compound  system  theory  cell parameter a [Å]  average of the 6 shortest interatomic distances from the doping site [Å]  per-atom volume change ΔV/V0 [%]
rock-salt lithium chloride  point defect Mg_Li, 1 out of 16  DFT-PBEsol  5.137  2.697  4.498